Calculated properties

At the DD-PBE0 on HSE06 geometries level, Ag on Ga's site in wurtzite GaN (P63mc) (charge 0, spin 1, about Cs symmetry, nucleus: Ga with 4 N at 1.92 to 1.96 Å, 3.86 Å from the atom with the most spin, mean of 2 alike) (remark: the isotropic part lacks core polarization) shows an A$_{iso}$(⁶⁹Ga) of -11.1 MHz and a ⁶⁹Ga anisotropic hyperfine parameter b (A∥ = a + 2b) of 1.33 MHz.